[DFT (r2SCAN)] chalcopyrite ZnGeAs₂, Pd_Zn, 12.5% Pd: unit-cell edge length a = 5.671 Å, unit cell dimension c = 11.23 Å, average of the 4 shortest interatomic distances from the doping site = 2.424 Å, relative variation of the volume per atom = 0.089 %
[r2SCAN+D3(BJ)] WVS₂Se₂ [P1]: unit-cell edge length a = 3.235 Å, cell parameter along the b axis = 5.617 Å, unit cell dimension c = 12.79 Å
[hybrid DFT (HSE06)] Sc₃Rh₂Al [P4/mmm]: average DOS within approximately ±0.4 eV of the Fermi level = 0.334 states/eV per atom
[SevenNet-0 (machine-learned potential)] Pd₄Au [Immm], (001) surface, 13.9 Å film: surface energy γ = 1.5 J m⁻²
[DFT (PBEsol)] YLu₃W₄N₁₂ [C2]: calculated VBM–CBM gap = 2.1 eV
[hybrid DFT (HSE06)] In₈N₃Sb₅ [Cm], V_In[0] (site 1 of 8), 48-atom cell, from the pure elements (remark: doubtful: it includes the strain energy of another functional's geometry): formation energy = 1.0 eV
[r2SCAN+D3(BJ)] Ca₂CuO₃ [Immm], Cl_O (next to 2 Cu), 1 in 15: average DOS within approximately ±0.4 eV of the Fermi level = 0.154 states/eV per atom
[DFT (r2SCAN)] CsAuTe2Se [C2/c], (010) surface, 13.2 Å film: surface energy γ = 0.1 J m⁻²
[DFT (PBEsol)] ScTaCr₄ [F4̄3m]: bulk modulus K = 212 GPa
[hybrid DFT (HSE06)] TaRu₅Al₄ [P4/mmm]: average DOS within approximately ±0.4 eV of the Fermi level = 0.394 states/eV per atom
[DFT (PBEsol)] Zr₆FeSb₂ [P31m], Hf_Zr (14-fold site), 1 in 18: energy of substitution = 0.0 eV
[DFT (PBEsol)] Nb₂MoAlC₂ [P3m1], V_Al[0] (next to 6 Al, 3 Mo and 3 Nb), 48-atom cell, from the pure elements (remark: doubtful): formation energy = 2.3 eV
[OFR2] Mg₃MoN₄ [C2/m], V_Mg[0] (site 2 of 2), 48-atom cell (remark: doubtful: the moment doesn't fit the electron count, so bands are partly filled on this k-mesh): net spin magnetisation per cell = 1.778 μ_B, largest local magnetic moment (spin contribution) = 0.256 μ_B
[DFT (r2SCAN)] AgCu₃Al₁₂ [Fmmm]: average DOS within approximately ±0.4 eV of the Fermi level = 0.275 states/eV per atom
[rSCAN] MoGeSi [P4/nmm], Ge_Si[0], 24-atom cell, from the pure elements (remark: doubtful: it includes the strain energy of another functional's geometry): formation energy = 0.8 eV
[DFT (PBEsol)] CaLaYAg [P4mm]: lowest optical phonon frequency at Γ (imaginary shown as negative) = 68.09 cm^-1
[hybrid DFT (HSE06)] NbAuAl [I4mm], (110) surface, 8.4 Å film: average DOS within approximately ±0.2 eV of the Fermi level = 0.437 states/eV per atom
[PBEsol+DMFT] Zr₆FeCo₅ [Cmmm]: highest long-lived on-site d-electron moment in the paramagnetic (PM) phase = 0.616 μ_B, largest equal-time local magnetic moment of any d shell = 1.802 μ_B, QP mass enhancement = 1.882
[hybrid DFT (HSE06)] NaTl₂CrCl₆ [P3̄m1], (101̄0) surface, 11.9 Å film: ionization potential = 7.4 eV
[DFT (r2SCAN)] MgCrF₆ [P312]: net spin moment = 0.2 μB/atom
[MACE-MPA-0 (machine-learned potential)] SrCaTi₂O₆ [I4̄2m]: V/N = 12 Å³/atom
[PET-MAD-S 1.6 (machine-learned potential)] zircon-type ScVO4 [I41/amd], W substituting for V, 1 in 6: energy of substitution = 1.5 eV
[DFT (r2SCAN)] YAgPd6O8 [Pm-3], N substituting for O, 1 in 16: unit-cell edge length a = 5.776 Å, average of the 3 shortest interatomic distances from the doping site = 1.971 Å, relative variation of the volume per atom = -0.026 %
[DFT (PBEsol)] CdGe₂O₅ [P1̄], (010) surface, 9.9 Å film: surface energy γ = 1.2 J m⁻²
[DFT (r2SCAN)] Cs2PdBi2 [Cmcm]: V/N = 42 Å³/atom
[hybrid DFT (HSE06)] Sr2Pd2Ag [P4/mbm], (100) surface, 7.4 Å film: calculated VBM–CBM gap = 0.0 eV
[hybrid DFT (HSE06)] In₆Al₂P₅As₃ [P1], Si_Al (next to 2 As and 2 P), 1 in 4: calculated largest energy gap near the Fermi level = 1.131 eV, calculated energy separation between the highest filled and lowest empty states = 0.000 eV
[DFT (r2SCAN)] Na₂TiNi₂S₄ [C2/m], (010) surface, 5.2 Å film: electron affinity = 4.2 eV
[DFT (LDA)] ZnP₂O₄H₄ [Pmma], Cl_O (2-fold site), 1 in 16 (remark: doubtful: it includes the strain energy of another functional's geometry): energy of substitution = 4.7 eV
[r2SCAN+D3(BJ)] HBiSe₂O₆ [Cmc2₁], ultrathin sheet, 2 layers (remark: doubtful): electron affinity = 2.4 eV
[hybrid DFT (HSE06)] Ni₆CuAgSnPb₁₁ [Pm]: calculated VBM–CBM gap = 0.0 eV
[r2SCAN+rVV10] Cs₂Mn₃Se₄ [Ibam], Mnᵢ[0], 36-atom cell (remark: not the ground state): net spin magnetisation per cell = 63 μ_B, largest local magnetic moment (spin contribution) = 4.497 μ_B